Task: estimate the r2SCAN+rVV10 result for Hg2ZnCl4 [Pnma].
Answer: crystallographic density Dx 5.07 g/cm3, energy relative to the most stable decomposition products 63 meV per atom and cohesive energy 2.17 eV per atom

In the lab, Ga2S3 (Cc) shows a density of 3.75 g/cm³ and a cohesive energy of 3.92 eV per atom (heats of formation).
Task: estimate the r²SCAN result for monoclinic Ga2S3 [Cc].
Answer: crystallographic density Dx 3.56 g/cm3, energy relative to the most stable decomposition products -32 meV per atom and cohesive energy 3.72 eV per atom

Q: What does r2SCAN+rVV10 give for As2TeS2 [Pnn2]?
A: The crystallographic density Dx is 4.33 g/cm3, the energy relative to the most stable decomposition products is 20 meV per atom and the cohesive energy is 3.07 eV per atom.

Q: What does r²SCAN give for NiGa [P6/mmm]?
A: The crystallographic density Dx is 7.69 g/cm3, the energy relative to the most stable decomposition products is -2 meV per atom, the cohesive energy is 4.15 eV per atom and the electronic DOS g(EF) is 0.37 per eV per atom.

Task: estimate the r2SCAN+U result for V3MoO6 [R3].
Answer: crystallographic density Dx 5.40 g/cm3 and energy relative to the most stable decomposition products 14 meV per atom

Task: estimate the r²SCAN result for Hf4Al3SiC7 [P3m1].
Answer: crystallographic density Dx 8.53 g/cm3, energy relative to the most stable decomposition products 41 meV per atom, cohesive energy 6.95 eV per atom and electronic DOS g(EF) 0.06 per eV per atom

Q: What does r2SCAN+U give for Li5CuO3 [P3m1]?
A: The crystallographic density Dx is 3.16 g/cm3 and the energy relative to the most stable decomposition products is 110 meV per atom.

Task: estimate the r²SCAN result for Ba6LaY(BO3)6 [R-3].
Answer: crystallographic density Dx 4.93 g/cm3, energy relative to the most stable decomposition products -6 meV per atom and cohesive energy 6.54 eV per atom

Task: estimate the r²SCAN result for MgBe7O8 [P3m1].
Answer: crystallographic density Dx 3.06 g/cm3, energy relative to the most stable decomposition products 105 meV per atom and cohesive energy 6.06 eV per atom

Q: What does r²SCAN give for Ti3N2 [P-3m1]?
A: The crystallographic density Dx is 5.06 g/cm3, the energy relative to the most stable decomposition products is 86 meV per atom, the cohesive energy is 6.32 eV per atom and the electronic DOS g(EF) is 0.67 per eV per atom.

Q: What does r²SCAN give for Mg3TiNi8Ga3Ge [Pm-3m]?
A: The crystallographic density Dx is 7.24 g/cm3, the energy relative to the most stable decomposition products is 57 meV per atom, the cohesive energy is 4.06 eV per atom and the electronic DOS g(EF) is 0.58 per eV per atom.

Task: estimate the r²SCAN result for InNb3S6 [P-62m].
Answer: crystallographic density Dx 4.68 g/cm3, energy relative to the most stable decomposition products 12 meV per atom, cohesive energy 5.13 eV per atom and electronic DOS g(EF) 0.39 per eV per atom